The Bi_Te defect (next to 3 Pb and 3 Sn) in lead tin mercury telluride (Pb3Sn2HgTe6) (space group No. 2) (on 1 of 18 sublattice sites) was studied in HSE06, where its near-Fermi-level density of states (DOS, window half-width ≈ 0.4 eV) equals 0.236 states/eV per atom.
intermetallic Fe8Al3 (space group No. 166) was studied in EAM (force field), where its C44 equals 63.32 GPa, its Poisson's ratio (Voigt–Reuss–Hill average) equals 0.287, its longitudinal wave speed cL in a polycrystal equals 6.149 km s⁻¹, its aggregate shear-wave velocity VS equals 3.361 km s⁻¹ and its ΘD (elastic) equals 479.6 K.
The (100) surface of RbLiBr2 (space group Immm) (4.3 Å film) was studied in HISS, where its electron affinity χ equals 1.47 eV.
A (1 0 0)-oriented surface of MgMnBi2S4Br2 (space group No. 12) (thickness t = 12.5 Å) was studied in r2SCAN+rVV10 (remark: not the ground state), where its ionization potential (IP) equals 4.65 eV.
Within HSE06, intermetallic NbMo8 (space group No. 139) is found to have a computed energy gap of 0.00 eV.
Within HSE06, the Bi_Si defect in trinickel silicide (Ni3Si) (space group No. 221) (on 1 of 8 sublattice sites) is found to have a near-Fermi-level density of states (DOS, window half-width ≈ 0.4 eV) of 0.307 states/eV per atom.
Within HSE06+D3, Re2SSe2Te (space group P-1) is found to have an average volume per atom of 21.3 A^3/atom.
Hf substituting for V in VRh3 (space group Pm-3m) (1 in 8) was studied in TASK, where its near-Fermi-level density of states (DOS, window half-width ≈ 0.4 eV) equals 0.651 states/eV per atom.
The Ce_La defect in magnesium lanthanum niobium nitride (Mg2LaNbN4) (space group No. 31) (on 1 of 4 sublattice sites) was studied in DD-RSH-CAM (remark: doubtful), where its computed largest spacing between adjacent energy levels near the Fermi level equals 3.623 eV.
Within mBEEF, the Au_Al defect in Rh2O3(II)-type alumina (on 1 of 16 sublattice sites) (remark: doubtful: it includes the strain energy of another functional's geometry) is found to have a substitutional energy of 10.38 eV.
Within rVV10, InGa2TeSe2 (space group No. 156) is found to have a computed energy of the lowest unoccupied state relative to the highest occupied state of 0.050 eV.
Within PET-OMat-S (machine-learned potential), a (10-10)-oriented surface of lanthanum copper phosphide (La2Cu6P3) (space group No. 189) (thickness t = 18.5 Å) is found to have a surface formation energy of 0.88 J/m^2.